Calculations on ordered ZnSe₀.₁₂₅Te₀.₈₇₅ (Pmm2, no. 25) (strained +3.6% in shear between [100] and [001]) with BEEF-vdW (remark: doubtful) yield an extinction coefficient k at 193 nm of 2.459. Calculations on LuOI (P4/nmm, no. 129) with r2SCAN+D3(BJ) yield a C33 of 32.24 GPa, a C44 of 11.25 GPa and a Poisson's ratio (Voigt–Reuss–Hill average) of 0.226. With PET-OMat-S (machine-learned potential), we obtain for intermetallic TiNi₂In (P4/mmm, no. 123) a lowest ω_opt(Γ) (< 0 if imaginary) of 106.5 cm⁻¹. Calculations on C₁₀H₈BrSb₃O₂ (P2₁/m, no. 11) with r2SCAN+D3(BJ) yield a calculated lowest direct bandgap of 0.490 eV. With N12, we obtain for Sn3SSe2Te3 (P3m1) (on the lattice of Pt3SSe2Te3) (remark: doubtful) a D(E) averaged from about 0.2 eV below to about 0.2 eV above EF of 0.385 states/eV per atom. With PET-OMat-S (machine-learned potential), we obtain for LuCu₆Se₈ (lutetium copper selenide) (Fm3̄m, no. 225) a volume of 26.6 Å^3/atom. Calculations on intermetallic AuCu₂In₂ (I4mm, no. 107) with r2SCAN yield a length of lattice vector a of 3.167 Å, a lattice parameter c of 17.71 Å, a density of 10.36 g/cm^3 and a mean NN distance of 2.695 Å. With r2SCAN, we obtain for ordered Ge₁.₅Si₁.₅N₄ (R3, no. 146) ([0001] axis strained uniaxially by +3%) a strain energy per atom of 12.80 meV/atom and a stress along the uniaxial loading direction (positive for tension) of 13.13 GPa.